crystal & space group & case & method & remark & result \\
\hline
AcGaO₃ & R3̄c & - & hybrid DFT (HSE06) & - & calculated E_g^dir 5.04 eV; crystallographic density D_x 9.35 g cm⁻³; E_compound − E_competing phases -10 meV per atom \\
(111) MoPt₅Si surface & P4/mmm & - & DFT (r2SCAN) & - & surface energy σ 1.80 J m-2 \\
GdLu₃O₆ & Ia3̄ & - & DFT (r2SCAN) & the magnetic order is undecided & highest magnetic moment on any atom 6.85 μB; magnetization 0.57 T; ferromagnetic stabilization energy relative to the lowest competing magnetic order 0.0 meV per magnetic atom \\
MgZn3O4 & Pmn21 & Li on Zn's site & r²SCAN, against HSE06's band edges & - & defect acceptor level above the valence band edge 0.76 eV; distance of the deepest charge transition level from the closer band edge 0.76 eV \\
Dy₁₅H₄O₁₅F₁₁ & Cm & - & DFT (r2SCAN) & - & E_f -3.78 eV/atom \\
Mg₉Zn₂O₁₀(OH)F & P2/m & - & r²SCAN+rVV10, averaged at 300 K & - & average hole effective mass 3.25 m₀ \\
(110) NaTaN₂ surface & Pna2₁ & - & r²SCAN+rVV10 & may be polar & surface energy σ 2.01 J m-2 \\
Ca₂La₁₂PtTe₁₃ & R3̄ & - & r²SCAN+rVV10 & - & K_0 54 GPa \\
K2Cu3AlTe4 & C222 & interstitial H & the study of a defect (r²SCAN, against HSE06's band edges) & - & defect formation enthalpy at mid-gap E_F under the growth conditions most favourable to the defect 1.52 eV \\
Mg₆Se₅S & C2/m & - & hybrid DFT (HSE06) & - & calculated E_g^dir 2.89 eV; calculated band gap with SOC 2.65 eV \\
CsBaTa₃Ru₈In₂Sn₅ & Pmmm & - & r²SCAN+rVV10 & the magnetic order is undecided & magnetic moment 0.03 μB/atom \\
NaNbTe₂ & P6₃/mmc & - & r²SCAN+rVV10 & - & crystallographic density D_x 6.14 g cm⁻³; E_compound − E_competing phases 22 meV per atom; cohesive energy of the solid 3.98 eV/atom \\
Mo₁₃N₂₄ & P6̄m2 & - & r²SCAN+rVV10 & - & magnetic moment 0.00 μB/atom \\
MnFe3Pd5 & C2 & - & DFT (r2SCAN) & - & crystallographic density D_x 9.85 g cm⁻³; E_compound − E_competing phases 85 meV per atom; cohesive energy of the solid 4.34 eV/atom; Fermi-level density of states 0.68 per eV per atom \\
La₅Pt₂Bi₃Sb₂ & P3̄m1 & - & r²SCAN+D4 & - & shear modulus of elasticity 33 GPa; elastic modulus 85 GPa \\
(103) La₄O₅Te surface & I4̄m2 & - & DFT (r2SCAN) & may be polar & surface energy σ 0.78 J m-2 \\
Sr4ZrTi3O12 & Pmmm & - & r²SCANh & - & calculated band gap with SOC 3.32 eV; crystallographic density D_x 5.20 g cm⁻³; E_compound − E_competing phases 26 meV per atom \\
Ce₄CuO₉ & Fmmm & - & DFT (r2SCAN) & - & K_0 182 GPa \\
Sr₂(CN₂)F₂ & Cmce & - & r²SCAN+rVV10 & - & crystallographic density D_x 4.08 g cm⁻³; E_compound − E_competing phases 6 meV per atom; cohesive energy of the solid 5.69 eV/atom \\
(100) Ca₄AgAsSe₂ surface & I4/mmm & - & r²SCAN+rVV10 & - & surface energy σ 0.54 J m-2 \\
Hf₁₅PtGe₁₆ & Cm & - & DFT (r2SCAN) & - & E_f -0.62 eV/atom \\
(111̄) Cu₂GaAlSe₂S₂ surface & C2 & - & band alignment (HSE06, as a correction to r²SCAN+rVV10) & - & CBM energy above the H⁺/H₂ level at pH 7 (HSE06) 0.27 eV; OER driving force of photogenerated holes at pH 7 from HSE06 0.72 eV; minimum HSE06 band-edge margin of the lowest-energy surface for straddling the water redox potentials at neutral pH 0.27 eV \\
Bi₂MgO₄ & P4₂/mbc & lead on the bismuth site (PbBi) & r²SCAN, against HSE06's band edges & - & defect acceptor level above the valence band edge 1.09 eV; distance of the deepest charge transition level from the closer band edge 1.09 eV; classical carrier capture barrier ΔE_b 0.53 eV \\
NiCu₂Be₂Ga & I4/mmm & - & DFT (r2SCAN) & - & volume 10.7 Å³/atom \\